Computed values

Q: What does PBEsol give for a (110)-oriented Hf₆C₅ surface (C2/m) (4.7 Å film)?
A: The average nearest-neighbor distance is 2.145 angstrom, the separation of the film's two opposite outermost atomic planes is 3.618 angstrom and the minimum distance between any two atoms is 2.103 angstrom.